DFT results

With HSE06 on r2SCAN geometries, we obtain for an In atom (bonded to 5 O; 3.95 Å from the defect) at interstitial H (charge -1; as H on metal; nearest metals Zn at 1.6 Å, Zn at 1.8 Å, Zn at 2.9 Å, In at 2.9 Å and In at 3.1 Å) in a-In-Zn-O (cation ratio In:Zn = 2:1) (remark: such values missed their lab check, which had only other elements; a learned potential made the glass; usually not the lowest form at this charge) a quadrupole coupling C_Q of ¹¹⁵In of 460 MHz.
With r2SCAN with semicore states, we obtain for an In atom (bonded to 6 O at 2.06 to 2.59 Å) in a-In-Ga-O (cation ratio In:Ga = 3:1) (defect-free, melt-quenched sample 7) (remark: such values missed their lab check, which had only other elements; a learned potential made the glass) a quadrupole coupling C_Q of ¹¹⁵In of -269 MHz.